Simulation summary

Sc2Rh4ZnAl (R-3m) was studied in r²SCAN, where its c33 equals 281.2 GPa, its c44 equals 78.09 GPa, its polycrystalline Poisson's ratio ν (Hill average) equals 0.302, its polycrystalline P-wave velocity equals 5.778 km/s, its v_t (polycrystal) equals 3.075 km/s and its θ_D from the mean sound velocity equals 416.8 K.
Mo3Pt2NiSi3 (P3m1) was studied in HSE, where its c33 equals 297.6 GPa, its c44 equals 52.26 GPa, its polycrystalline Poisson's ratio ν (Hill average) equals 0.414, its polycrystalline P-wave velocity equals 5.104 km/s, its v_t (polycrystal) equals 1.956 km/s and its θ_D from the mean sound velocity equals 262.1 K.
thallium antimony telluride (#160) was studied in r²SCAN, where its c33 equals 46.97 GPa, its c44 equals 16.17 GPa, its polycrystalline Poisson's ratio ν (Hill average) equals 0.277, its polycrystalline P-wave velocity equals 2.692 km/s, its v_t (polycrystal) equals 1.496 km/s and its θ_D from the mean sound velocity equals 152.1 K.
RhBO3 (#167) was studied in GGA-PBEsol, where its c33 equals 246.2 GPa, its c44 equals 131.7 GPa, its polycrystalline Poisson's ratio ν (Hill average) equals 0.288, its polycrystalline P-wave velocity equals 8.007 km/s, its v_t (polycrystal) equals 4.366 km/s and its θ_D from the mean sound velocity equals 700.2 K.
Ti2WP2 (#127) (lattice fixed to that of Ti2WB2) was studied in GGA-PBEsol, where its c33 equals 548.9 GPa, its c44 equals 260.4 GPa, its polycrystalline Poisson's ratio ν (Hill average) equals 0.293, its polycrystalline P-wave velocity equals 8.501 km/s, its v_t (polycrystal) equals 4.602 km/s and its θ_D from the mean sound velocity equals 681.9 K.
Mo2Zr2S5Te3 (#156) was studied in rVV10, where its c33 equals 53.89 GPa, its c44 equals 7.66 GPa and its polycrystalline Poisson's ratio ν (Hill average) equals 0.343.
Within r²SCAN, CaZnBiSb (I4/mmm) is found to have a c33 of 52.95 GPa, a c44 of 15.57 GPa, a polycrystalline Poisson's ratio ν (Hill average) of 0.289, a polycrystalline P-wave velocity of 3.207 km/s, a v_t (polycrystal) of 1.748 km/s and a θ_D from the mean sound velocity of 193.7 K.
Within r²SCAN, CsCuC2 (#131) is found to have a c33 of 20.54 GPa, a c44 of 2.16 GPa and a polycrystalline Poisson's ratio ν (Hill average) of 0.324.
Rb2CaSe2O8 (#166) (lattice fixed to that of Rb2PbSe2O8) was studied in r²SCAN, where its c33 equals 63.41 GPa, its c44 equals 16.69 GPa, its polycrystalline Poisson's ratio ν (Hill average) equals 0.281, its polycrystalline P-wave velocity equals 3.845 km/s, its v_t (polycrystal) equals 2.124 km/s and its θ_D from the mean sound velocity equals 277.5 K.
Within GGA-PBEsol, BaMgAg2Nb2O8 (#147) is found to have a c33 of 131.3 GPa, a c44 of 28.00 GPa, a polycrystalline Poisson's ratio ν (Hill average) of 0.351, a polycrystalline P-wave velocity of 4.775 km/s, a v_t (polycrystal) of 2.290 km/s and a θ_D from the mean sound velocity of 315.8 K.
Within GGA-PBEsol, YHfPt6 (#123) is found to have a c33 of 320.1 GPa, a c44 of 123.7 GPa, a polycrystalline Poisson's ratio ν (Hill average) of 0.303, a polycrystalline P-wave velocity of 4.420 km/s, a v_t (polycrystal) of 2.348 km/s and a θ_D from the mean sound velocity of 308.2 K.
PdPtAgZn (#139) was studied in r²SCAN, where its c33 equals 177.7 GPa, its c44 equals 77.47 GPa, its polycrystalline Poisson's ratio ν (Hill average) equals 0.371, its polycrystalline P-wave velocity equals 4.106 km/s, its v_t (polycrystal) equals 1.859 km/s and its θ_D from the mean sound velocity equals 252.7 K.
Within r²SCAN, Ta2PdSb3 (P-4m2) is found to have a c33 of 243.3 GPa, a c44 of 55.42 GPa, a polycrystalline Poisson's ratio ν (Hill average) of 0.313, a polycrystalline P-wave velocity of 4.420 km/s, a v_t (polycrystal) of 2.304 km/s and a θ_D from the mean sound velocity of 281.0 K.
Within r²SCAN, Ba2Sr2SiGe (#115) is found to have a c33 of 57.41 GPa, a c44 of 9.68 GPa, a polycrystalline Poisson's ratio ν (Hill average) of 0.275, a polycrystalline P-wave velocity of 3.444 km/s, a v_t (polycrystal) of 1.917 km/s and a θ_D from the mean sound velocity of 185.4 K.
Within r²SCAN, YSi3 (#221) is found to have a c33 of 133.3 GPa, a c44 of 65.63 GPa, a polycrystalline Poisson's ratio ν (Hill average) of 0.253, a polycrystalline P-wave velocity of 6.121 km/s, a v_t (polycrystal) of 3.522 km/s and a θ_D from the mean sound velocity of 446.8 K.
ZrAuGa (#187) was studied in GGA-PBEsol, where its c33 equals 156.9 GPa, its c44 equals 81.47 GPa, its polycrystalline Poisson's ratio ν (Hill average) equals 0.299, its polycrystalline P-wave velocity equals 4.578 km/s, its v_t (polycrystal) equals 2.452 km/s and its θ_D from the mean sound velocity equals 310.1 K.
WPdNi2Ge2 (P4mm) was studied in GGA-PBEsol, where its c33 equals 327.0 GPa, its c44 equals 52.06 GPa, its polycrystalline Poisson's ratio ν (Hill average) equals 0.369, its polycrystalline P-wave velocity equals 5.020 km/s, its v_t (polycrystal) equals 2.284 km/s and its θ_D from the mean sound velocity equals 322.8 K.
GdLa3O (#123) was studied in HSE, where its c33 equals 75.55 GPa, its c44 equals 40.80 GPa, its maximum site-projected spin moment equals 7.929 μ_B, its polycrystalline Poisson's ratio ν (Hill average) equals 0.260, its polycrystalline P-wave velocity equals 3.506 km/s and its v_t (polycrystal) equals 1.998 km/s.
Within r²SCAN, FeAl6Ge2 (#189) is found to have a c33 of 149.0 GPa, a c44 of 41.27 GPa, a polycrystalline Poisson's ratio ν (Hill average) of 0.278, a polycrystalline P-wave velocity of 6.021 km/s, a v_t (polycrystal) of 3.339 km/s and a θ_D from the mean sound velocity of 441.3 K.
Within GGA-PBEsol, La2NOCl (#156) (lattice fixed to that of Ac2NOCl) is found to have a c33 of 48.01 GPa, a c44 of 16.99 GPa, a polycrystalline Poisson's ratio ν (Hill average) of 0.237, a polycrystalline P-wave velocity of 3.514 km/s, a v_t (polycrystal) of 2.062 km/s and a θ_D from the mean sound velocity of 240.7 K.
Zr2PtNiSi2 (#160) was studied in GGA-PBEsol, where its c33 equals 273.7 GPa, its c44 equals 75.69 GPa, its polycrystalline Poisson's ratio ν (Hill average) equals 0.299, its polycrystalline P-wave velocity equals 5.776 km/s, its v_t (polycrystal) equals 3.094 km/s and its θ_D from the mean sound velocity equals 397.7 K.
Within r²SCAN, SiSn (P-4m2) is found to have a c33 of 105.7 GPa, a c44 of 47.50 GPa, a polycrystalline Poisson's ratio ν (Hill average) of 0.240, an empirically predicted hardness H_V of 5.976 GPa, a polycrystalline P-wave velocity of 5.064 km/s and a v_t (polycrystal) of 2.960 km/s.
Within rVV10, Pt5Se6Te4 (#164) is found to have a c33 of 49.27 GPa, a c44 of 28.29 GPa and a polycrystalline Poisson's ratio ν (Hill average) of 0.272.
Within GGA-PBEsol, Na3Ba3Sb2Bi (P-62m) is found to have a c33 of 57.95 GPa, a c44 of 23.78 GPa, a polycrystalline Poisson's ratio ν (Hill average) of 0.220, a polycrystalline P-wave velocity of 3.288 km/s, a v_t (polycrystal) of 1.970 km/s and a θ_D from the mean sound velocity of 199.0 K.
B2PAs (#122) was studied in r²SCAN, where its c33 equals 325.6 GPa, its c44 equals 178.0 GPa, its polycrystalline Poisson's ratio ν (Hill average) equals 0.127, its empirically predicted hardness H_V equals 23.47 GPa, its polycrystalline P-wave velocity equals 9.310 km/s and its v_t (polycrystal) equals 6.086 km/s.
Pb2NiF6 (#164) was studied in PBEsol+U, where its c33 equals 160.7 GPa, its c44 equals 39.55 GPa, its maximum site-projected spin moment equals 1.758 μ_B, its polycrystalline Poisson's ratio ν (Hill average) equals 0.351, its polycrystalline P-wave velocity equals 4.123 km/s and its v_t (polycrystal) equals 1.977 km/s.
Na2AlBO4 (#82) was studied in GGA-PBEsol, where its c33 equals 113.2 GPa, its c44 equals 82.89 GPa, its polycrystalline Poisson's ratio ν (Hill average) equals 0.272, its polycrystalline P-wave velocity equals 7.839 km/s, its v_t (polycrystal) equals 4.389 km/s and its θ_D from the mean sound velocity equals 666.6 K.
Pt3Te2 (#155) was studied in GGA-PBEsol, where its c33 equals 189.6 GPa, its c44 equals 31.92 GPa, its polycrystalline Poisson's ratio ν (Hill average) equals 0.358, its polycrystalline P-wave velocity equals 3.611 km/s, its v_t (polycrystal) equals 1.699 km/s and its θ_D from the mean sound velocity equals 207.1 K.
MgNi5Sn (P4/mmm) was studied in r²SCAN, where its c33 equals 218.0 GPa, its c44 equals 76.36 GPa and its polycrystalline Poisson's ratio ν (Hill average) equals 0.356.
Within GGA-PBEsol, CsRbCdFeH6 (#156) is found to have a c33 of 137.8 GPa, a c44 of 6.21 GPa, a polycrystalline Poisson's ratio ν (Hill average) of 0.265, a polycrystalline P-wave velocity of 3.154 km/s, a v_t (polycrystal) of 1.784 km/s and a θ_D from the mean sound velocity of 234.9 K.
ZrNi4S4 (#121) was studied in r²SCAN, where its c33 equals 140.0 GPa, its c44 equals 21.73 GPa, its polycrystalline Poisson's ratio ν (Hill average) equals 0.400, its polycrystalline P-wave velocity equals 5.237 km/s, its v_t (polycrystal) equals 2.135 km/s and its θ_D from the mean sound velocity equals 282.0 K.
Within GGA-PBEsol, LaY2O4I (P4/mmm) is found to have a c33 of 77.28 GPa, a c44 of 2.38 GPa and a polycrystalline Poisson's ratio ν (Hill average) of 0.350.